Calculated properties

## BaSrTi2O6 (space group P4/mmm)
PET-OMAD-S (machine-learned potential) results
minimum optical phonon frequency ω_min at the Γ point (imaginary modes negative): -130.7 1/cm

## InLiO (space group P4/mmm), 10 GPa
DFT-LDA results
minimum optical phonon frequency ω_min at the Γ point (imaginary modes negative): 70.08 1/cm

## cubic SrTiO3 (space group Pm-3m), +4.5% biaxial strain in the (001) plane
PET-OMat-S (machine-learned potential) results
minimum optical phonon frequency ω_min at the Γ point (imaginary modes negative): -305.3 1/cm

## LuYOsZn (space group F-43m)
DFT (PBE) results
minimum optical phonon frequency ω_min at the Γ point (imaginary modes negative): 96.89 1/cm

## wurtzite Si0.5Ge0.5
DFT (PBEsol) results
minimum optical phonon frequency ω_min at the Γ point (imaginary modes negative): 66.98 1/cm

## HgZnSn2O6 (space group R3)
SevenNet-0 (machine-learned potential) results
minimum optical phonon frequency ω_min at the Γ point (imaginary modes negative): 60.74 1/cm

## CsCu2Br3 (space group Cmcm), using the CsCu2I3 cell parameters
PET-OMat-S (machine-learned potential) results
minimum optical phonon frequency ω_min at the Γ point (imaginary modes negative): -45.52 1/cm

## Hg3SSeTe (space group P3m1), using the Cd3SSeTe cell parameters
PET-MAD-S 1.6 (machine-learned potential) results
minimum optical phonon frequency ω_min at the Γ point (imaginary modes negative): 15.90 1/cm

## ordered Hf0.5Zr0.5N (space group P-3m1)
MACE-MPA-0 (machine-learned potential) results
minimum optical phonon frequency ω_min at the Γ point (imaginary modes negative): 96.44 1/cm

## TaV2CN2 (space group Amm2)
MACE-MPA-0 (machine-learned potential) results
minimum optical phonon frequency ω_min at the Γ point (imaginary modes negative): 120.6 1/cm

## Ag5CuBi2 (space group Pm)
PET-MAD-S 1.6 (machine-learned potential) results
minimum optical phonon frequency ω_min at the Γ point (imaginary modes negative): 41.53 1/cm

## KYF4 (space group R-3m)
DFT (PBE) results
minimum optical phonon frequency ω_min at the Γ point (imaginary modes negative): 87.03 1/cm
one-third of the trace of the high-frequency dielectric tensor: 2.179
mean long-wavelength refractive index: 1.476
n_e − n_o: 0.007

## ordered Sc0.5Al0.5N (space group P4/mmm)
AM05 results
minimum optical phonon frequency ω_min at the Γ point (imaginary modes negative): 227.9 1/cm

## HfCo2PtSi4 (space group Pm)
SevenNet-0 (machine-learned potential) results
minimum optical phonon frequency ω_min at the Γ point (imaginary modes negative): 64.04 1/cm

## ordered In0.5Al0.5N (space group R-3m)
rev-vdW-DF2 results
minimum optical phonon frequency ω_min at the Γ point (imaginary modes negative): 175.3 1/cm

## lonsdaleite (C) (space group P6_3/mmc)
DFT (PBEsol) results
minimum optical phonon frequency ω_min at the Γ point (imaginary modes negative): 523.0 1/cm

## KNa2SbCl6 (space group P4/m)
PET-MAD-S 1.6 (machine-learned potential) results
minimum optical phonon frequency ω_min at the Γ point (imaginary modes negative): -122.8 1/cm

## Mg14InSb (space group P-6m2)
MACE-MPA-0 (machine-learned potential) results
minimum optical phonon frequency ω_min at the Γ point (imaginary modes negative): 50.44 1/cm

## rhombohedral Al4C3
DFT (PBEsol) results
minimum optical phonon frequency ω_min at the Γ point (imaginary modes negative): 167.8 1/cm
one-third of the trace of the high-frequency dielectric tensor: 8.103
mean long-wavelength refractive index: 2.846
expt.: refractive index = 2.7 (at 589 nm, single value)

## KMgAs (space group P4/nmm), -3% biaxial strain in the (100) plane
PET-OMAD-S (machine-learned potential) results
minimum optical phonon frequency ω_min at the Γ point (imaginary modes negative): 103.3 1/cm

## HfGeSi4N8 (space group Pm)
PET-OMat-S (machine-learned potential) results
minimum optical phonon frequency ω_min at the Γ point (imaginary modes negative): 64.87 1/cm

## InGaAl2Se6 (space group R3)
DFT (PBEsol) results
minimum optical phonon frequency ω_min at the Γ point (imaginary modes negative): 70.63 1/cm

## AgMgN (space group P63/mmc)
DFT (PBEsol) results
minimum optical phonon frequency ω_min at the Γ point (imaginary modes negative): -140.8 1/cm

## HfTi2NbN4 (space group P2/m)
PET-OMat-S (machine-learned potential) results
minimum optical phonon frequency ω_min at the Γ point (imaginary modes negative): 36.28 1/cm